| Crystal | Symmetry | Functional | Refractive index at long wavelengths | Electronic permittivity | Refractive index at 589 nm | Birefringence at long wavelengths | Birefringence at 589 nm | Abbe number |
|---|---|---|---|---|---|---|---|---|
| Bi3ScCr2O12 | C2/c, No. 15 | r2SCAN shifted to the HSE06 gap | 2.36 | 5.57 | 2.52 | 0.091 | 0.127 | 9.5 |